DFT results

r²SCAN on r²SCAN+rVV10 geometries predicts that an N atom (in C8H24N4Ta; bonded to 2 C and Ta; N-C 1.46 Å, N-Ta 1.99 Å) of the adsorbed product of the step Ta(NMe2)5 → Ta(NMe2)4* + NMe2* on bare monoclinic HfO2(-111) (coverage 0.76 per nm²) (remark: the product may have lower forms) has a Bader charge of N (ground state) of -1.26 e, a Bader charge of N (with the core hole, counting its charge) of -1.18 e and an adsorbate's gain of Bader electrons with the core hole (which overstates the charge transfer) of 0.25.